Calculated properties

tetragonal ordered Hf₀.₆Zr₀.₄O₂ (space group #139) by rSCAN (remark: doubtful) -> hole mass (harmonic mean over directions) 0.737 m_e
monoclinic ordered GeSe₀.₃₇₅Te₀.₆₂₅ (space group #8), +3% biaxial strain in the (001) plane, other dimensions held by PBEsol (remark: doubtful: the gap is so narrow that the bands may be inverted) -> hole mass (harmonic mean over directions) 0.164 m_e
pyrophanite (MnTiO₃), +1% uniaxial strain along [0001] by SCAN -> hole mass (harmonic mean over directions) 2.504 m_e, largest spin moment on one atom 4.410 μB; vs experimental value: unstrained MnTiO3 (R-3): ordered moment = 4.6 μB (for Mn, neutron diffraction)
orthorhombic Pb₂ZrTiO₆ (space group #25), -1.6% biaxial strain in the (001) plane by WC (remark: doubtful) -> hole mass (harmonic mean over directions) 0.494 m_e
tetragonal La₂ScAlO₆ (space group #123) by PBE -> hole mass (harmonic mean over directions) 0.753 m_e
trigonal SrAlSnH (space group #156) by PBEsol -> hole mass (harmonic mean over directions) 0.860 m_e, shear modulus (Hill average) 33.66 GPa, Young's modulus (Hill average) 80.59 GPa, elastic constant C11 119.4 GPa, elastic constant C12 33.29 GPa
trigonal GaB₃N₂P₂ (space group #156), on the lattice of AlB3N2P2 by LDA -> hole mass (harmonic mean over directions) 0.919 m_e
orthorhombic InNbO₄ (space group #65) by PBEsol -> hole mass (harmonic mean over directions) 1.919 m_e
W2Mo2S3Se5 (space group P3m1), +1.5% biaxial strain in the (0001) plane by GFN1-xTB (tight binding) -> hole mass (harmonic mean over directions) 0.788 m_e, energy relative to the unstrained cell 4.761 meV/atom, mean in-plane stress, positive in tension 2.686 GPa
monoclinic Ga₆AlN₇ (space group #12) by LDA (remark: doubtful) -> hole mass (harmonic mean over directions) 0.699 m_e
monoclinic YNbO₄ (space group #4) by rev-vdW-DF2 -> hole mass (harmonic mean over directions) 1.752 m_e
tetragonal BiOBr (space group #129), -0.75% uniaxial strain along [100] by rev-vdW-DF2 (remark: doubtful) -> hole mass (harmonic mean over directions) 1.077 m_e